DFT results

pseudomorphic V/Au(100) was studied in PBEsol (remark: the same calculation in r2SCAN+rVV10 missed its lab check on wetting; a layer relaxed to another structure in this method), where its energy per atom to add monolayer 2 from the unstrained bulk metal equals -0.34 eV and its energy per atom to add monolayer 3 from the unstrained bulk metal equals -0.19 eV. Within rev-vdW-DF2, SiH3F adsorbed on tetragonal MoSi2(110) with mixed Mo/Si termination is found to have a shortest bond from adsorbate Si to surface Si of 2.46 Å, a shortest bond from adsorbate Si to surface Mo of 2.83 Å, a shortest bond from adsorbate H to surface Mo of 1.82 Å, a F-Si bond length within the adsorbate of 1.63 Å and a longest Si-H bond length within the adsorbate of 1.86 Å. Within r²SCAN+rVV10, the etch step (*O)3SiF + HBr(g) → (*O)2SiBrF + *OH (HBr breaking the Si-O back bond) on amorphous SiO2 surface with a coverage of 4.1 OH/nm² (Si site with initial bond lengths Si-F 1.56 Å and Si-O 1.61, 1.62, 1.63 Å, breaking the 1.63 Å bond, 1.45 nm² cell) (remark: one patch of a glass that a learned potential made; one site of one small amorphous model; the surface is metastable, as it has a lower form) is found to have a length of the new Si-Br bond in the product of 2.19 Å and a length of the new O-H bond in the product of 0.97 Å. An O atom (in ClMoO2; bonded to Mo) of the adsorbed product of the step MoO2Cl2 → MoO2Cl* + Cl* on clean (010) surface of β-Ga2O3 (coverage 0.73 × 10¹⁴ cm⁻²) was studied in r²SCAN ΔSCF on r²SCAN+rVV10 geometries (remark: not checked against measurements; the surface is metastable, as it has a lower form; the product may have lower forms), where its initial-state part of the O 1s shift (relative to O bonded to Mo in gaseous MoO2Cl2) equals 0.37 eV. CH3I* on the N-terminated ε-TaN(10-11) surface was studied in detailed balance with unit sticking on optB88-vdW//rev-vdW-DF2 (remark: the same calculation in rev-vdW-DF2 missed its lab check on binding energies), where its log10 of the desorption rate constant in s⁻¹ (200 °C) equals -0.5, its log10 of the desorption rate constant in s⁻¹ (300 °C) equals 2.2 and its log10 of the desorption rate constant in s⁻¹ (400 °C) equals 4.0. a two-atom system of uncharged S and Cu in free space (b = 0 trajectory on the lowest electronic state found, as a function of relative translational energy) was studied in scalar-relativistic r²SCAN (remark: not checked against measurements), where its distance of closest approach (at 1000 eV) equals 0.4804 Å and its distance of closest approach (at 3000 eV) equals 0.3218 Å. the reaction 51/13 Al3Ta(s) + Ta(N(CH3)2)5(g) → 22/13 Al4C3(s) + 5 AlN(s) + 64/13 TaC(s) + 15 H2(g) was studied in rev-vdW-DF2 (remark: this method missed its lab check, putting depositions too far uphill), where its electronic reaction energy equals -13.67 eV, its reaction free energy with each gas at 1 bar (200 °C) equals -24.37 eV, its reaction free energy with each gas at 1 bar (300 °C) equals -25.89 eV and its reaction free energy with each gas at 1 bar (400 °C) equals -27.45 eV. Within DD-r²SCAN, the Ag interstitial in β-Si3N4 [P63/m] (lowest-energy structure taken separately for each charge) (remark: the supercell may bias an open shell's anisotropy; not checked against measurements) is found to have a slope of the formation energy with tensile biaxial strain in the (001) plane (charge 0) of -198 meV/% and a slope of the formation energy with tensile strain under uniaxial stress along [100] (charge 0) of -57 meV/%. HCl adsorbed on fluorinated wurtzite ZnO(10-10), with 11.9 F per nm² (coverage 0.75 per nm², intact) was studied in ωB97M-V//r²SCAN+rVV10 (remark: not checked against measurements; the surface is metastable, as it has a lower form; at best metastable, as a reacted form is lower in r2SCAN+rVV10), where its adsorption energy (negative if bound) equals -0.38 eV. Within LAK on r²SCAN geometries, an O atom (bonded to 3 Ga at 1.84 to 1.93 Å) in low-density a-InGaZnO4 (ρ = 5.24 g/cm³) (sample 3, generated by quenching, no defect introduced) (remark: such values missed their lab check; a learned potential made the glass) is found to have a quadrupole coupling C_Q of ¹⁷O of 5.45 MHz. interstitial H in amorphous In-W oxide (In:W = 14:1) (charge -1, as a hydroxyl whose O is bonded to In at 2.10 Å, In at 2.11 Å, with the next O 1.66 Å from H) was studied in r2SCAN (remark: a learned potential made the glass; this method's wavenumbers just missed their lab check), where its harmonic O-H stretch wavenumber equals 3023 cm-1, its O-H bond length equals 1.000 Å and its Bader charge of H equals 0.62 e. Pt3Tl2 [P63/mmc] (r2SCAN structure) was studied in PBEsol, where its mean Fermi velocity equals 5.24 ×10⁵ m/s.